Simulation summary

| formula | symmetry | system | method | result |
|---|---|---|---|---|
| Ba3As2P4O16 | C2/c | C at the O position, site 8f at 0.16 0.43 0.34 | HSE06 | transition level ε(−1/−2) measured from the VBM 4.03 eV; transition level ε(−1/−2) measured down from the CBM 2.14 eV |
| Ni3V2O8 (nickel orthovanadate) | Cmce | neutral missing vanadium atom, V-rich | r2SCAN+U | change in total magnetization -1 μ_B |
| Mg6TiO8 | Fm-3m | N on O's site, site 24e at 0.23 0 0 | r2SCAN with HSE06 band edges | transition level ε(+2/+1) measured from the VBM 0.54 eV; transition level ε(+2/+1) measured down from the CBM 4.93 eV; transition level ε(+1/0) measured from the VBM 1.27 eV; donor ionization energy (+1/0) 4.20 eV; acceptor ionization energy (0/−1) 2.29 eV; transition level ε(0/−1) measured down from the CBM 3.18 eV |
| Sr6ZrO8 | Fm-3m | Li at the Sr position, in the growth that favours it most | r2SCAN with HSE06 band edges | defect formation energy at mid-gap 0.23 eV |